* LiBaPd (space group P4/nmm): r²SCAN formation energy -0.40 eV atom⁻¹
* Ti2VW (space group Fm-3m): r2SCAN+rVV10 formation energy 0.04 eV atom⁻¹
* Dy5AsS5 (space group C2/m): r²SCAN formation energy -2.29 eV atom⁻¹
* CsRbLiGaAs2 (space group Pbcm): HSE06+D3 formation energy -0.71 eV atom⁻¹
* Cu16CdGa15Se16S15At (space group P1): r2SCANh formation energy -0.66 eV atom⁻¹
* Ca3In2P4 (space group C2/c): r²SCAN formation energy -0.97 eV atom⁻¹
* Cu2Ti8Se16I (space group R3m): r2SCAN+rVV10 formation energy -1.12 eV atom⁻¹
* Lu2(CN2)3 (lutetium carbodiimide) (space group C2/m): r²SCAN formation energy -0.90 eV atom⁻¹